Computed values

- YNbO4 in P2/c, (001) surface, 7.9 Å film: DFT-PBEsol CBM depth below vacuum 3.58 eV